When the (110) face of L21 Co₂FeSi (4.0 Å film) is calculated with PBE, the magnetic moment is 1.27 μ_B/atom.
When the (110) surface of LiBeIrCu (space group F-43m) (9.8 Å film) is calculated with PBE, the WF is 3.69 eV.